First-principles data

Measurements on SrCrO4 (monoclinic, P21/c) find a density of 3.895 g/cm³ (288 K).
Q: What does r²SCAN give for strontium chromate [I4<sub>1</sub>/amd]?
A: The shear modulus is 20.5 GPa, the Young's modulus is 55.9 GPa, the Poisson ratio is 0.36, the density is 3.65 g/cm³, the hydrostatic bulk modulus is 65.2 GPa and the universal anisotropy index is 17.

Task: estimate the r²SCAN result for Sr<sub>2</sub>F<sub>5</sub> [Ibam].
Answer: shear modulus 38.5 GPa, Young's modulus 98.7 GPa, Poisson ratio 0.28, density 4.58 g/cm³, hydrostatic bulk modulus 73.6 GPa and universal anisotropy index 0.16